We ran TASK on interstitial O near the interface of amorphous ZrO2 on amorphous Al2O3 (5.1 Å into the amorphous Al2O3 from interface 2, bonded to 2 O at charge +2, bonded to 3 Al at charge -2) (remark: one site in one model; a metastable level in HSE06; the glass itself may hold the carrier; its depth differs with its charge; the same calculation in HSE06 missed its lab check) and found that its +2/+1 CTL referenced to the VBM of amorphous ZrO2 is 0.66 eV.

When V_O near the a-ZrO2/a-SiO2 interface (at a depth of 2.7 Å in amorphous SiO2 from interface 2, 2-fold coordinated by Si) is calculated with TASK (remark: one site in one model; not converged with the cell's size; the same calculation in HSE06 missed its lab check), the +2/0 CTL referenced to the VBM of amorphous ZrO2 is 2.15 eV.